With r²SCAN+rVV10, we obtain for Sn₂InMnS₅ [P2₁] an energy above hull (E_hull) of 111 meV/atom, an energy of cohesion of 3.78 eV/atom, a volumetric mass density of 4.35 g/cc and an E_form (SOC) of -0.617 eV/atom. With DFT-r2SCAN, we obtain for Co₃TbB₂ [P6/mmm] a Tb 5d projected DOS at the Fermi level (states/eV per Tb atom) of 0.20, a Co 3d projected DOS at the Fermi level (states/eV per Co atom) of 0.40 and a B 2p projected DOS at the Fermi level (states/eV per B atom) of 0.19. With DFT-r2SCAN, we obtain for RhCoY₂ [Amm2] a mean atoms-in-molecules (AIM) charge on Y of 1.54 e, a mean atoms-in-molecules (AIM) charge on Co of -1.23 e and a mean atoms-in-molecules (AIM) charge on Rh of -1.85 e. With r²SCAN+rVV10 shifted to the HSE06 gap, we obtain for Pb₃Li₂Se₄ [C2/m] a refractive index at 589 nm nearly normal to the ab plane of 3.95, an index of refraction along b at a wavelength of 589 nm of 4.22 and a n (λ = 589 nm, E at 3° to a) of 4.29.